First-principles data

- (010) Mo₃S₄ surface [No. 2], S-terminated, with S, S, 2 Mo and 2 Mo beneath and, on the other side, S-terminated, with 2 Mo and S beneath: r2SCAN meta-GGA mean surface energy 1.05 J/m², mean tensile surface stress averaged over directions 0.9 N/m
- (011) Ag₂Mg₁₀Y surface [No. 69], terminated by a half-occupied layer of Mg, with Mg and Mg₂Ag₂ beneath and, on the other side, terminated by a half-occupied layer of Mg, with YMg₄ beneath: r2SCAN meta-GGA mean surface energy 0.90 J/m², mean tensile surface stress averaged over directions 0.6 N/m